Computed values

1. Heusler Rh2CuSn [Fm-3m], Ru substituting for Rh, 1 in 16: r²SCAN unit cell dimension a 6.154 Å, average of the 8 shortest interatomic distances from the doping site 2.661 Å, volume change per atom 0.020 %
2. Ir$_{2}$EuSi$_{2}$ [I4/mmm, No. 139]: HSE (remark: doubtful: it includes the strain energy of another functional's geometry) enthalpy of formation -1.04 eV per atom
3. Al$_{2}$BaTe$_{4}$ [P4/nbm, No. 125], (101) surface plane, 10.5 Å film: GGA-PBEsol (remark: doubtful: the cells may differ in a second way, such as a distortion that only some of them made, so their differences needn't come from the stated change) E$_{vac}$ − E$_{CBM}$ 3.68 eV
4. NiZn$_{2}$Ba$_{3}$O$_{6}$ [C2, No. 5]: HISS harmonic mean of the directional hole effective masses 1.819 m_e, G$_{VRH}$ 39.04 GPa, E$_{VRH}$ 103.3 GPa, highest zone-center phonon frequency of the computed cell 662.8 cm⁻¹, largest on-site spin moment 1.689 Bohr magnetons, VRH Poisson's ratio 0.323
5. HgMgS$_{2}$ [I$\bar{4}$2d, No. 122], As-for-S substitution ($\mathrm{As_{S}}$), 1 in 16: HSE12 calculated energy separation between the highest filled and lowest empty states 0.000 eV
6. Zr2Pt3Se10 [P-3m1], As substituting for Se (site 4 of 5), 1 in 30: r²SCAN+rVV10 substitutional energy 1.81 eV
7. Sr$_{2}$P [Fd$\bar{3}$m, No. 227], (001) surface plane, 12.5 Å film: optB88-vdW work function φ 2.69 eV
8. MnTiSc$_{2}$Si$_{2}$ [P$\bar{4}$m2, No. 115]: MVS (remark: doubtful) mean density of states in a window of roughly ±0.4 eV centred on E$_{F}$ 0.649 states/eV per atom, spin polarization near E$_{F}$ -12.50 %, largest on-site spin moment 3.224 Bohr magnetons
9. scheelite-type WBaO$_{4}$ [I4$_{1}$/a, No. 88], Ti-for-W substitution ($\mathrm{Ti_{W}}$), 1 in 8: r²SCAN unit cell dimension a 5.644 Å, c-axis length 12.70 Å, average of the 4 shortest interatomic distances from the doping site 1.821 Å, volume change per atom 0.134 %
10. Fe$_{3}$LaGe$_{2}$ [P6$_{3}$/mmc, No. 194], Ga-for-Ge substitution ($\mathrm{Ga_{Ge}}$), 1 in 12: r²SCAN mean density of states in a window of roughly ±0.4 eV centred on E$_{F}$ 0.637 states/eV per atom, spin polarization near E$_{F}$ -28.15 %, net spin magnetic moment per cell 42.54 Bohr magnetons, largest on-site spin moment 2.851 Bohr magnetons
11. Ga$_{3}$Co$_{4}$Cr [P4/mmm, No. 123], neutral Co antisite on the Cr site ($\mathrm{Co_{Cr}}$), 32-atom cell: r²SCAN mean density of states in a window of roughly ±0.4 eV centred on E$_{F}$ 0.448 states/eV per atom, spin polarization near E$_{F}$ 24.94 %, net spin magnetic moment per cell 18.12 Bohr magnetons, largest on-site spin moment 2.268 Bohr magnetons
12. θ-TaN [P-6m2], Pd substituting for Ta, 5.56% Pd: rev-vdW-DF2 mean density of states in a window of roughly ±0.4 eV centred on E$_{F}$ 0.147 states/eV per atom